DFT results

Calculations on C2H12FeN10O6 in P-1 with r2SCAN+rVV10 yield a Re(ε) at 633 nm of 3.6 and an imaginary part of the dielectric constant at a wavelength of 633 nm of 0.01.
With r²SCAN, we obtain for Ti3Co2Zn in P4/mmm a Re(ε) at 633 nm of 7.6 and an imaginary part of the dielectric constant at a wavelength of 633 nm of 19.
Calculations on SrAu2Al2 in I4/mmm with r²SCAN yield a Re(ε) at 633 nm of -10 and an imaginary part of the dielectric constant at a wavelength of 633 nm of 18.
With r²SCAN, we obtain for NbV3Ga2 in C2/m a Re(ε) at 633 nm of 5.2 and an imaginary part of the dielectric constant at a wavelength of 633 nm of 25.
With r²SCAN, we obtain for LaAu2 in P6/mmm a Re(ε) at 633 nm of -7.5 and an imaginary part of the dielectric constant at a wavelength of 633 nm of 7.0.
With r²SCAN, we obtain for CaMg2 in P63/mmc a Re(ε) at 633 nm of -14 and an imaginary part of the dielectric constant at a wavelength of 633 nm of 5.2.
Calculations on ScBeB4 in Pbam with r²SCAN yield a Re(ε) at 633 nm of 0.94 and an imaginary part of the dielectric constant at a wavelength of 633 nm of 9.5.
With r²SCAN, we obtain for Sc2GeSb in Cmcm a Re(ε) at 633 nm of 8.5 and an imaginary part of the dielectric constant at a wavelength of 633 nm of 16.
Calculations on MgIn4Sn in P-6m2 with r²SCAN yield a Re(ε) at 633 nm of -43 and an imaginary part of the dielectric constant at a wavelength of 633 nm of 16.
With r²SCAN, we obtain for DyPt4In4 in P63/mmc a Re(ε) at 633 nm of -5.0 and an imaginary part of the dielectric constant at a wavelength of 633 nm of 17.
With r²SCAN, we obtain for Pd8SnSb2 in C2/m a Re(ε) at 633 nm of -5.7 and an imaginary part of the dielectric constant at a wavelength of 633 nm of 18.
With r2SCAN+rVV10, we obtain for La6P3SeS2 in C2/m a Re(ε) at 633 nm of 4.3 and an imaginary part of the dielectric constant at a wavelength of 633 nm of 0.77.
With r²SCAN, we obtain for Hf2Zn2Sn in Cmmm a Re(ε) at 633 nm of -0.30 and an imaginary part of the dielectric constant at a wavelength of 633 nm of 24.
Calculations on ZrTaGa in Ima2 with r²SCAN yield a Re(ε) at 633 nm of 2.9 and an imaginary part of the dielectric constant at a wavelength of 633 nm of 20.
With r²SCAN, we obtain for Zr2TaAg in Pmmm a Re(ε) at 633 nm of -3.7 and an imaginary part of the dielectric constant at a wavelength of 633 nm of 25.
Calculations on Sc7Pd2Se2 in Imm2 with r²SCAN yield a Re(ε) at 633 nm of -1.6 and an imaginary part of the dielectric constant at a wavelength of 633 nm of 12.
Calculations on Y3InTe2 in Immm with r2SCAN+rVV10 yield a Re(ε) at 633 nm of 2.6 and an imaginary part of the dielectric constant at a wavelength of 633 nm of 11.
Calculations on Y6BTe5 in C2/m with r2SCAN+rVV10 yield a Re(ε) at 633 nm of 4.6 and an imaginary part of the dielectric constant at a wavelength of 633 nm of 6.5.
Calculations on W2MnFe3 in P63/mmc with r²SCAN yield a Re(ε) at 633 nm of -4.0 and an imaginary part of the dielectric constant at a wavelength of 633 nm of 34.
With r²SCAN, we obtain for CaIn3 in P63/mmc a Re(ε) at 633 nm of -25 and an imaginary part of the dielectric constant at a wavelength of 633 nm of 17.
Calculations on Zr3NiPtAuZn3 in P-6 with r²SCAN yield a Re(ε) at 633 nm of 2.5 and an imaginary part of the dielectric constant at a wavelength of 633 nm of 32.
With r²SCAN, we obtain for Ta6Mo5Ir in Immm a Re(ε) at 633 nm of 1.0 and an imaginary part of the dielectric constant at a wavelength of 633 nm of 28.
Calculations on Nb3Cr2Ru in P4/mmm with r²SCAN yield a Re(ε) at 633 nm of 10 and an imaginary part of the dielectric constant at a wavelength of 633 nm of 37.
Calculations on Sc2Hf3Zn2 in R3m with r²SCAN yield a Re(ε) at 633 nm of 3.6 and an imaginary part of the dielectric constant at a wavelength of 633 nm of 25.